First-principles data

bare AlN(10-10), surface Al atom (bonded to 3 N, and to N of the adsorbate; level with the adsorbate-free surface's top heavy atom; one of 2 alike) beside reacted SiMe2(NMe2)2 (split into C4H12NSi (on Al and N) and C2H6N (on Al)), coverage 1.08 per nm² by r2SCAN on r2SCAN+rVV10 geometries (remark: other products may be lower) -> ground-state Bader charge of Al 2.39 e, Q_Bader of Al (final state, incl. core-hole charge) 2.69 e, peak-to-peak variation of the initial-state aluminum 2p3/2 shift among like atoms 0.29 eV
α-Al₂O₃ (0001) (hydroxylated, bridging OH: 15.3 nm⁻²), Al atom (in C2H6Al; bonded to 2 C, and to 2 O of the surface) of the adsorbed product of the step O-SiMe3* + Al2Me6 → O-Al2Me5* + SiMe4 (earlier: SiMe3(NMe2) binds at O-H and loses NMe2 as HNMe2), areal coverage of 0.73 per square nanometer by r2SCAN on r2SCAN+rVV10 geometries (remark: the product may have lower forms) -> ground-state Bader charge of Al 2.38 e, Q_Bader of Al (final state, incl. core-hole charge) 2.58 e, increase in the adsorbate's Bader electron population with the core hole (an overestimate of the charge transfer) 0.27
Al_Ti substitutional defect in amorphous Ru₅₀Ti₅₀, mean of the per-site values by r2SCAN (remark: a learned potential made the glass) -> q_Bader(Al) 1.60 e, atomic volume of Al from Bader analysis 7.3 Å3, local magnetic moment of Al 0.0 μ_B, first-neighbour distance of the Al atom 2.53 angstrom
Si(100)-(2×1), with one F on each dimer atom, Al atom (in C2H6Al; bonded to 2 C, and to 2 F of the surface) of reacted AlMe3 (split into C2H6AlF (with F from the slab, on F) and CH3 (on Si)), coverage 0.85 per nm² by r2SCAN on r2SCAN+rVV10 geometries (remark: other products may be lower) -> ground-state Bader charge of Al 2.35 e, Q_Bader of Al (final state, incl. core-hole charge) 2.55 e, increase in the adsorbate's Bader electron population with the core hole (an overestimate of the charge transfer) 0.21
clean NiAl(110) surface, surface Al atom (bonded to 6 Ni and 4 Al, and to C of the adsorbate; level with the adsorbate-free surface's top heavy atom) beside intact adsorbed CH2, areal coverage of 1.08 per square nanometer by r2SCAN on r2SCAN+rVV10 geometries -> ground-state Bader charge of Al 1.82 e, Q_Bader of Al (final state, incl. core-hole charge) 0.40 e
ordered Hf₀.₅Zr₀.₅O₂ (Pc, No. 7), complex of a substitutional Al impurity at the Zr site and an O vacancy, polar orthorhombic phase, Hf and Zr in alternate (001) planes, charge +1, on the O site with 2 Zr at 2.04 to 2.16 Å and 1 Hf at 2.13 Å, atom: Al with 5 O at 1.82 to 1.95 Å, part of the defect by r2SCAN -> ground-state Bader charge of Al 2.49 e
VN (P-6m2), Al migration by the vacancy mechanism, on V's site, paired with a vacancy of V by r2SCAN (remark: a structure wasn't relaxed in its final electronic state) -> QTAIM (Bader) net atomic charge of Al at the saddle point 2.49 e, magnetic moment of Al at the transition state 0.01 μ_B, saddle-point relaxation volume 1.5 Å3, minimum Al-N distance at the transition state 2.03 angstrom, minimum Al-V distance at the transition state 2.64 angstrom
clean Cu(111), Al atom (bonded to Cl, and to 3 Cu of the surface) of intact adsorbed AlCl, areal coverage of 1.14 per square nanometer by r2SCAN on r2SCAN+rVV10 geometries -> ground-state Bader charge of Al 1.69 e, Q_Bader of Al (final state, incl. core-hole charge) 0.78 e, increase in the adsorbate's Bader electron population with the core hole (an overestimate of the charge transfer) 1.79
clean RuAl(110) surface, surface Al atom (bonded to 6 Ru and 4 Al, and to As of the adsorbate; level with the adsorbate-free surface's top heavy atom) beside reacted AsH3 (split into AsH (on Al and Ru) and 2 × H (on Ru)), areal coverage of 1.00 per square nanometer by r2SCAN on r2SCAN+rVV10 geometries (remark: other products may be lower) -> ground-state Bader charge of Al 1.88 e, Q_Bader of Al (final state, incl. core-hole charge) 0.43 e
Mo₂C (dimolybdenum carbide) (Pbcn, No. 60), vacancy-assisted Al migration, replacing molybdenum, paired with a molybdenum vacancy, with a < c < b by r2SCAN -> QTAIM (Bader) net atomic charge of Al at the saddle point 2.04 e, magnetic moment of Al at the transition state 0.0 μ_B, saddle-point relaxation volume -3.2 Å3, minimum Al-C distance at the transition state 2.08 angstrom, minimum Al-Mo distance at the transition state 2.71 angstrom
WSi₂ (tungsten disilicide) (I4/mmm, No. 139), substitutional Al impurity at the W site by r2SCAN -> Al Bader charge 2.13 e, magnetic moment on the Al atom 0.0 μ_B, Ω_rel 3.2 Å3, shortest Al-Si interatomic distance 2.63 angstrom, shortest Al-W interatomic distance 3.18 angstrom
an extra Al atom in amorphous SiO2, charge +1, mean over cells' lowest sites by r2SCAN (remark: a learned potential made the glass) -> q_Bader(Al) 2.52 e, total magnetic moment 0 μ_B
Ta₄N₅ (I4/m, No. 87), substitutional Al impurity at the Ta site by r2SCAN -> Al Bader charge 2.55 e, magnetic moment on the Al atom 0.0 μ_B, Ω_rel -3.1 Å3, shortest Al-N interatomic distance 2.04 angstrom
Ti3SiC2 (P63/mmc), Al migration by the interstitial mechanism by r2SCAN -> Bader charge on Al in the most stable configuration 0.12 e, local magnetic moment on Al in the most stable configuration 0.0 μ_B, ΔV_rel (ground state) 12.4 Å3, nearest aluminum-silicon separation in the lowest-energy state 2.49 angstrom, nearest aluminum-titanium separation in the lowest-energy state 2.60 angstrom
Al_Mo substitutional defect in amorphous Mo₂C, mean of the per-site values by r2SCAN (remark: a learned potential made the glass) -> q_Bader(Al) 1.64 e, atomic volume of Al from Bader analysis 7.0 Å3, local magnetic moment of Al 0.0 μ_B, first-neighbour distance of the Al atom 2.17 angstrom
an extra Al atom in borophosphosilicate glass with three B and two P to 14 Si, charge 0, mean over cells by r2SCAN (remark: the glass is a bond-switching model) -> QTAIM charge of Al at the start of migration 2.59 e, N↑ − N↓ in the initial state of migration 1 μ_B, d_min(Al–X), X = any atom, migration initial state 1.71 angstrom, E_strain(IS) of the amorphous host, migration 10.02 eV
clean Al(111), surface Al atom (bonded to 9 Al, and to Mo of the adsorbate; 0.1 Å below the adsorbate-free surface's top heavy atom; one of 3 alike) beside the adsorbed product of the step MoO2Cl2 → MoOCl2* + O*, areal coverage of 0.91 per square nanometer by r2SCAN on r2SCAN+rVV10 geometries (remark: the product may have lower forms) -> ground-state Bader charge of Al 0.42 e, Q_Bader of Al (final state, incl. core-hole charge) -1.32 e, peak-to-peak variation of the initial-state aluminum 2p3/2 shift among like atoms 0.52 eV
an extra Al atom in amorphous Al3O3N, charge +3, mean over cells by r2SCAN (remark: a learned potential made the glass) -> QTAIM charge of Al at the start of migration 2.55 e, N↑ − N↓ in the initial state of migration 0 μ_B, d_min(Al–X), X = any atom, migration initial state 1.75 angstrom, E_strain(IS) of the amorphous host, migration 7.17 eV